L12 Ni3Pt (space group Pm-3m) was studied in PBE, where its bulk modulus B_0 equals 206 GPa.